VBrCl [Cm, No. 8], under 1 GPa by LDA -> largest atomic spin magnetic moment 2.482 μB
tantalum chromium carbide Ta2CrC2 [R-3m, No. 166], non-spin-polarized by LDA -> calculated energy gap 0.00 eV
Al2PBi [R-3m] by LDA (VWN)+SOC -> calculated energy gap 0.00 eV
YGa3N4 [Pm-3m] by SevenNet-0 (machine-learned potential) -> bulk elastic modulus 202 GPa